{"compound": "ordered Sc0.5Al0.5N (11-20) surface", "space_group": "P3m1, no. 156", "system": "6.7 Å thin film", "method": "PBEsol", "computed lowest direct band-gap energy E_dir [eV]": 2.282}
{"compound": "A15 triniobium germanide", "method": "TPSS", "remark": "doubtful", "electronic density of states near the Fermi level (within about 0.4 eV) [states/eV per atom]": 0.998}
{"compound": "antipolar orthorhombic hafnium(IV) oxide (001) surface", "system": "10.1 Å thin film", "method": "PBEsol", "electron affinity [eV]": 3.88, "expt.": "HfO2 (phase not stated): electron affinity = 2.7 eV"}
{"compound": "SiC3", "space_group": "P-4m2, no. 115", "method": "PET-OMAD-S (machine-learned potential)", "mean atomic volume [Å³/atom]": 7.9}
{"compound": "HfGeO4 (hafnium germanate)", "space_group": "I41/a, no. 88", "method": "HSE06@PBE", "computed largest energy gap near the Fermi level [eV]": 6.226, "computed energy gap between occupied and unoccupied states [eV]": 6.226}
{"compound": "ordered W0.25Mo0.75N", "space_group": "P-6m2, no. 187", "system": "neutral N self-interstitial (N_{i}), 32-atom supercell, referenced to the pure elements", "method": "PBEsol", "formation energy E_f [eV]": 2.99}
{"compound": "Sn2GeSi3N8", "space_group": "Pm", "system": "neutral Sn vacancy (site 2 of 2), 28-atom cell", "method": "AM05", "total magnetic moment per cell [μB]": 3.999, "maximum site-projected spin moment [μB]": 0.569}
{"compound": "ordered Sn0.25Ge0.25Si0.5O2", "space_group": "P3, no. 143", "method": "rigid-ion Morse (force field)", "remark": "doubtful: the cell and its end members may not have kept one structure", "enthalpy of mixing ΔH_mix from the P321 end members GeSiO4 and SnSiO4 [meV atom⁻¹]": -2.214}
{"compound": "TiN (titanium(III) nitride)", "method": "PBEsol", "remark": "doubtful: it includes the strain energy of another functional's geometry", "formation energy per atom [eV atom⁻¹]": -1.97, "expt.": "formation enthalpy = -338 kJ/mol (rock-salt (B1), 293 K)"}
{"compound": "kesterite copper zinc tin sulphide", "system": "Ga dopant on a Sn site (Ga_{Sn}), substituted fraction x = 1/4", "method": "PBEsol", "computed largest energy gap near the Fermi level [eV]": 0.367, "computed energy gap between occupied and unoccupied states [eV]": 0.000}
{"compound": "Pb2CGe", "space_group": "P-4m2", "method": "PBEsol", "unit-cell edge length a [Å]": 3.986, "c-axis lattice parameter [Å]": 6.226}
{"compound": "ordered In0.75Ga0.25N", "space_group": "P-43m, no. 215", "system": "Zn dopant on an In site (Zn_{In}), substituted fraction x = 1/12", "method": "PBEsol", "remark": "doubtful", "substitution energy [eV]": 1.21}
{"compound": "orthorhombic platinum monosilicide (001) surface", "space_group": "Pnma, no. 62", "system": "14.9 Å thin film", "method": "PET-OMat-S (machine-learned potential)", "surface energy γ [J/m2]": 1.38}
{"compound": "beta-disilver telluride (010) surface", "space_group": "P21/c, no. 14", "system": "4.5 Å thin film", "method": "PBE", "surface energy γ [J/m2]": 0.21}
{"compound": "ScBC", "system": "(11-20) thin film, ca. 7 Å thick", "method": "PBEsol", "work function [eV]": 3.55}
{"compound": "Al3P2As (010) surface", "space_group": "Imm2, no. 44", "system": "11.8 Å thin film", "method": "PBEsol", "surface energy γ [J/m2]": 0.98}
{"compound": "hexagonal tungsten monocarbide", "space_group": "P-6m2, no. 187", "method": "PBE", "unit-cell edge length a [Å]": 2.920, "c-axis lattice parameter [Å]": 2.846, "density [g cm⁻³]": 15.47, "mean nearest-neighbour distance [Å]": 2.206, "minimum nearest-neighbour distance [Å]": 2.206, "expt.": "a = 2.906, c = 2.839 Å (α, hexagonal), density = 15.63 g/cm³ (given as specific gravity)"}
{"compound": "In2SeS", "space_group": "P3m1", "system": "sheet, 2 layers", "method": "HSE06@PBE", "computed Eg [eV]": 1.86}
{"compound": "LaCoSi (100) surface", "space_group": "P4/nmm, no. 129", "system": "4.1 Å thin film", "method": "vdW-DF-C09", "remark": "doubtful: it includes the strain energy of another functional's geometry", "surface energy γ [J/m2]": 1.60}
{"compound": "Fe4Ni (001) surface", "space_group": "I4/mmm, no. 139", "system": "21.3 Å thin film", "method": "PBE", "mean nearest-neighbour distance [Å]": 2.453, "distance between the top and bottom atomic planes of the slab [Å]": 19.74, "minimum nearest-neighbour distance [Å]": 2.413}
{"compound": "Ga6Te3SeS2", "system": "sheet", "method": "r²SCAN", "remark": "doubtful", "ionization potential [eV]": 5.60}
{"compound": "Hf2Ta3NbC6", "space_group": "P2/m", "system": "Mo substituting for Ta (site 1 of 2), 1 in 6", "method": "PBEsol", "electronic density of states near the Fermi level (within about 0.4 eV) [states/eV per atom]": 0.320}
{"compound": "KF (potassium fluoride)", "space_group": "Fm-3m, no. 225", "system": "(001)-oriented surface, 15.9 Å thin film", "method": "PBEsol", "ionization potential [eV]": 6.06, "expt.": "KF (Fm-3m): ionisation energy = 10.44 eV (photoelectric threshold)"}
{"compound": "V3MoO8", "space_group": "Immm, no. 71", "method": "PBEsol", "magnetization M [μB per atom]": 0.34}
{"compound": "ordered Cs0.5Rb0.5CdBr3", "space_group": "Fm-3m, no. 225", "method": "PET-OMat-S (machine-learned potential)", "modulus of rigidity (Hill average) [GPa]": 10.89, "Young's modulus (Voigt–Reuss–Hill average) [GPa]": 28.54, "highest Γ-point phonon frequency of the simulation cell [cm-1]": 165.1, "Poisson's ratio (Hill)": 0.311, "longitudinal sound speed in the polycrystalline material [km s⁻¹]": 3.017, "aggregate shear-wave velocity VS [km s⁻¹]": 1.581}
{"compound": "GeSi2N4", "space_group": "I-42d", "system": "neutral N interstitial, 28-atom cell", "method": "PBE", "greatest distance moved by any host atom [Å]": 0.907}
{"compound": "1T-stannic selenide", "space_group": "P-3m1, no. 164", "system": "2D form, 1 ML", "method": "r2SCAN+rVV10", "remark": "doubtful: it includes the strain energy of another functional's geometry", "formation energy per atom [eV atom⁻¹]": -0.37}
{"compound": "SnGe4C", "space_group": "Cm, no. 8", "method": "r²SCAN", "mean atomic volume [Å³/atom]": 20.9}
{"compound": "Mg3P2", "space_group": "Pn-3m", "system": "(111) surface, 6.9 Å film", "method": "revPBE+D3", "computed Eg [eV]": 1.49, "expt.": "bulk Mg3P2 (Ia-3): band gap = 1.6 eV (approximate value)"}
{"compound": "Zn2NCl", "space_group": "P3m1, no. 156", "method": "PET-OMAD-S+D3(BJ) (machine-learned potential)", "modulus of rigidity (Hill average) [GPa]": 15.16, "Young's modulus (Voigt–Reuss–Hill average) [GPa]": 41.82, "elastic modulus C11 [GPa]": 138.3, "elastic modulus C12 [GPa]": 83.24, "elastic modulus C13 [GPa]": 18.58, "elastic modulus C33 [GPa]": 68.35}
{"compound": "ordered AlSe0.5S0.5", "system": "2D form", "method": "r²SCAN", "average in-plane Young's modulus of the sheet [N/m]": 81.87}
{"compound": "fcc lanthanum metal", "method": "PBEsol", "incompressibility [GPa]": 26, "expt.": "bulk modulus = 23.1 GPa (fcc)"}